Calculated properties

Task: estimate the HISS result for N_O in low-density a-InGaZnO4 (4.75 g/cm³) (on O site, pre-defect bond distances to Zn/In/In = 2.06/2.07/2.09 Å) (remark: a learned potential made the glass; not checked against measurements, and a related check on crystals missed; a single hole may be bound too weakly; one site in one model).
Answer: donor level (+/0) below E_c 1.60 eV, acceptor level (0/-) below E_c 0.83 eV, donor level (+/0) above E_v 1.44 eV and acceptor level (0/-) above E_v 2.21 eV